Q: What does r²SCAN-D4//ωB97X-D3(BJ) give for gaseous TeMe(NHMe) (name: methyl(methylamido)tellurium) (remark: not checked against measurements)?
A: The vertical ionization energy is 7.84 eV and the adiabatic ionization potential is 7.14 eV.

Task: estimate the HSE06 (partly with r²SCAN force constants) + T-matrix and Boltzmann transport result for substitutional Sb on the Sn site in cassiterite (tin(IV) oxide) (charge +1, no free-carrier scattering, 1e20 defects/cm³) (remark: the same calculation in r2SCAN missed its lab check on dopants that give free carriers; the defect's scattering is probably a little low).
Answer: mode-averaged phonon-defect scattering rate at ν = 1.5 THz 0.060 ns⁻¹, mode-averaged phonon-defect scattering rate at ν = 2 THz 0.22 ns⁻¹, mode-averaged phonon-defect scattering rate at ν = 3 THz 2.7 ns⁻¹, mode-averaged phonon-defect scattering rate at ν = 4 THz 8.1 ns⁻¹, mode-averaged phonon-defect scattering rate at ν = 6 THz 21 ns⁻¹ and mode-averaged phonon-defect scattering rate at ν = 8 THz 50 ns⁻¹

Q: What does PBEsol ΔSCF on r²SCAN+rVV10 geometries give for an O atom (in CH2O2; bonded to C, and to Si of the surface) of reacted HCOOH (inserted into a surface Si-Si bond) on Cl–Si(100)(2×1) with one Si–Cl bond per dimer atom (coverage 0.85 per nm²) (remark: not checked against measurements; other products may be lower)?
A: The ΔE_B(O 1s) relative to C-bonded O in HCOOH gas is -1.61 eV.

Task: estimate the LC-ωPBE-D3(BJ)/SMD//B3LYP-D4 result for the cleavage of the Ge–Si bond by aqueous F⁻ in the Ge(SiH3)(OH)2-SiH3 cluster model of SiGe (2 further explicit waters, etchant at 1 mol/L, an alternative to the lowest path found, direct path with no adduct) (remark: this method missed its lab check; rough, as a constrained structure stands in for a saddle; ωB97M-V's barriers for Ge and SiGe are far above those from measured etch rates).
Answer: largest free energy barrier at 25 °C measured from the reactants or any preceding minimum 125.4 kJ/mol

Q: What does a collision-limit estimate on CCSD(T)//PBE0-D3(BJ) give for the gas-phase reaction MoCl(OH)4 → MoCl(OH)3 + OH (remark: not checked against measurements)?
A: The log10(k∞,max/s⁻¹) at 200 °C is -16.1, the log10(k∞,max/s⁻¹) at 300 °C is -10.2 and the log10(k∞,max/s⁻¹) at 400 °C is -6.0.

Q: What does DFT-HSE06 give for BaZnPb (P6_3/mmc) (r2SCAN structure) (remark: its Fermi surface is small, so slight doping could change this greatly)?
A: The Fermi velocity averaged over the Fermi surface is 4.42 ×10⁵ m/s.

Q: What does DFT-r2SCAN give for V_O containing one H in a-In2O3 (charge +1, with H bonded to In at 1.89 Å, In at 1.98 Å, and 2.74 Å from the nearest O) (remark: a learned potential made the glass; this method's wavenumbers just missed their lab check)?
A: The frequency of the highest harmonic H mode is 1447 cm^-1 and the Bader charge on H is -0.47 e.

Q: What does HSE06 on r²SCAN geometries give for an O atom (bonded to 2 Ga and 1 Zn; 3.94 Å from the defect) at an O vacancy holding one H (charge -1; as H on metal; the missing O was bonded to 3 Ga; nearest metals Ga at 1.4 Å, Ga at 1.6 Å, Ga at 2.2 Å, Ga at 3.4 Å and Zn at 3.4 Å) in amorphous Ga-Zn mixed oxide with a molar Ga-to-Zn ratio of 2:1 (remark: such values missed their lab check; a learned potential made the glass; metals trap two of the electrons, and in HSE06 such forms are almost never as stable as charge +1; the sign means little, as η is near 1)?
A: The nuclear quadrupole coupling constant C_Q of ¹⁷O is 4.17 MHz.